When Pb3Zn2HgTe6 [C2/m, #12] is calculated with DFT (PBEsol), the average Zn-site bond length (6 nearest neighbors) is 2.882 Å.

When Nb2ZnCl6 [C2/m, #12] is calculated with r²SCAN+D3(BJ), the average Zn-site bond length (6 nearest neighbors) is 2.441 Å.

We ran r2SCAN meta-GGA on BaZn2Pb3S6 [C2/m, #12] and found that its average Zn-site bond length (6 nearest neighbors) is 2.740 Å.

We ran r2SCAN meta-GGA on Ba2SrZnS4 [P2/m, #10] and found that its average Zn-site bond length (6 nearest neighbors) is 2.856 Å.

We ran DFT (PBEsol) on Zn2Sb2O7 [C2/m, #12] and found that its average Zn-site bond length (6 nearest neighbors) is 2.242 Å.

We ran r2SCAN meta-GGA on ZnSnSe [P3m1, #156] (constrained to the HgSnSe lattice) and found that its average Zn-site bond length (6 nearest neighbors) is 3.159 Å.

We ran r2SCAN meta-GGA on ZnCdH2O2F2 [Pm] and found that its average Zn-site bond length (6 nearest neighbors) is 2.109 Å.

When Pb2Zn2SSe3 [Pm, #6] is calculated with DFT (PBEsol), the average Zn-site bond length (6 nearest neighbors) is 2.742 Å.

We ran r²SCAN+rVV10 on ZnAu2F8 [C2/m] and found that its average Zn-site bond length (6 nearest neighbors) is 2.035 Å.

When ordered ZnSe0.6Te0.4 [C2/m, #12] is calculated with r2SCAN meta-GGA, the average Zn-site bond length (6 nearest neighbors) is 2.770 Å.

We ran r2SCAN meta-GGA on Li2ZnThTe4 [P2/m] and found that its average Zn-site bond length (6 nearest neighbors) is 2.993 Å.

We ran r2SCAN meta-GGA on RbNaZnF6 [P312, #149] (constrained to the RbNaHgF6 lattice) (remark: doubtful: two programs disagree under PBEsol) and found that its average Zn-site bond length (6 nearest neighbors) is 1.890 Å.